Calculated properties

PET-MAD-S 1.6 (machine-learned potential) predicts that rock-salt PbSe (remark: without LO-TO splitting) has a maximum zone-center phonon frequency (no LO-TO splitting) of 45 1/cm. Measurements on PbSe (Fm-3m) find a zone-centre TO phonon of 44 cm⁻¹ (300 K). PBEsol predicts that AuCu3-type ThSn$_{3}$ (remark: doubtful) has a mean carrier speed at the Fermi energy of 5.476 10⁵ m/s. r2SCAN predicts that Na1 O5 P1 V1 in C2/c, monoclinic (spins alternating (001) planes) has a computed direct band gap of 0.682 eV. HSE06@PBE predicts that beta-NaFeO2-type ZnGeN$_{2}$ (-1.5% biaxial strain in the (001) plane) has a computed direct band gap of 3.227 eV. As measured, ZnGeN2 (Pna21) has a band gap of 3.4 eV (vapor-liquid-solid grown, photoluminescence). Stillinger-Weber (force field) predicts that Zn6SSe4Te in P3m1 has a Hill-averaged shear modulus G$_{H}$ of 33.19 GPa, an isotropic Young's modulus in the Voigt–Reuss–Hill (VRH) scheme of 87.45 GPa, a C$_{11}$ of 139.5 GPa, a C$_{12}$ of 64.13 GPa, a C$_{13}$ of 50.20 GPa and a C$_{33}$ of 116.2 GPa. WC predicts that P2 Ta1 V1 in P4/mmm, tetragonal (remark: not the ground state) has a net magnetic moment μ of 0.25 μ_B/atom. r2SCAN gives As1 Sn1 in Fm$\bar{3}$m, cubic (on the lattice of SnSb) an avg. NN distance r$_{NN}$ of 3.071 Å and a ⟨d$_{NN}$⟩ (As site, 6-fold coordination) of 3.071 Å. r2SCAN+D3(BJ) gives Ag5 Cu1 Sn2 in Pmm2, orthorhombic (+1% uniaxial strain along [010], other dimensions held) a mean density of states in a window of roughly ±0.2 eV centred on E$_{F}$ of 0.262 states/eV per atom. r2SCAN predicts that Ca1 In2 in P6$_{3}$/mmc, hexagonal (-2.4% biaxial strain in the (0001) plane) has a V/N of 26.1 Å3/atom. vdW-DF predicts that Al2 La3 O9 Ti1 in P4/mmm, tetragonal has a computed band gap of 0.00 eV. PBEsol predicts that MgGeN2 in P3m1 (remark: doubtful) has a formation energy per atom of -0.45 eV/atom. PBEsol predicts that 2H-BaCoO$_{3}$ in P6$_{3}$/mmc, hexagonal (-1% biaxial strain in the (0001) plane) has a length of lattice vector a of 5.559 Å, a lattice parameter c of 4.734 Å, a mass density of 6.404 g/cm3, an avg. NN distance r$_{NN}$ of 2.054 Å, a shortest bond length from Ba to its first coordination sphere of 2.784 Å and a maximum distance from Ba to its first-shell neighbors of 2.949 Å. Experimentally, unstrained BaCoO3 (BaNiO3 type, P63/mmc) has a density of 6.1 g/cm³. Experimentally, unstrained BaCoO3 (hexagonal, P63/mmc) has a = 5.652, c = 4.763 Å.